formula, space group, system, functional, a-axis lattice constant [Å], unit-cell parameter c [Å], avg. dopant–NN distance (3 neighbors) [Å], volume change per atom [%]
niobium molybdenum telluride NbMoTe4, "P-6m2, no. 187", "point defect Sb(Te) (next to 3 Mo), under +2.4% of biaxial strain in the (0001) plane, 25% Sb", rev-vdW-DF2, 3.690, 13.55, 2.761, -1.003